CH4 adsorbate on tetragonal WSi2(112) (Si termination) precovered with CH3 at 4.8 nm⁻², 1.24 nm² cell | rev-vdW-DF2 | C-H bond length within the adsorbate 1.10 Å
SiH3CH3 on N(CH3)2-covered C54 TiSi2(111) (Si-terminated, initially 3.7 N(CH3)2/nm²), 1.36 nm² cell | rev-vdW-DF2 | C-H bond length within the adsorbate 1.10 Å | C-Si bond length within the adsorbate 1.88 Å | Si-H bond length within the adsorbate 1.49 Å